compound & space group & functional & result & lab value \\
\hline
rhombohedral Li2Cu5Be6 & R-3m & r²SCAN & shear modulus 63 GPa; Young's modulus 158 GPa & - \\
rhombohedral Ba2Ta5Nb10O32 & R3 & r²SCAN & density 6.95 g/cm³; energy above competing phases -1 meV/atom; states at Fermi level 0.17 per eV per atom & - \\
monoclinic Rb4FeCrO8 & P21/m & r2SCAN+U & formation energy -1.74 eV per atom & - \\
hexagonal SiTe2 (silicon ditelluride) & P63/mmc & vdW-DF3-opt2 & density 5.98 g/cm³; energy above competing phases 235 meV/atom; states at Fermi level 0.57 per eV per atom & SiTe2 (phase not stated): density 4.39 g/cm³ \\